Mg2Pd4Ag3 (C2/m) by DFT-r2SCAN → elastic constant C46 -4.7 GPa
La2CuIn (Fm-3m) by DFT-r2SCAN → reflectance at 450 nm 51 %, reflectance at 550 nm 57 %, reflectance at 633 nm 53 %, reflectance at 650 nm 52 %
AgTeAt (C2/m) by r2SCAN+rVV10 → distance to the convex hull 25 meV/atom, volumetric mass density 7.48 g/cc, SOC-corrected formation energy -0.043 eV per atom, density of states at the Fermi level with spin-orbit coupling 0.002 per eV per atom
CaMn(BO3)2 (R-3) by r2SCAN+U → rigidity modulus 70.0 GPa, E-modulus 179 GPa, transverse contraction ratio 0.28, volumetric mass density 3.51 g/cc, bulk modulus under hydrostatic loading 128 GPa, AU 1.8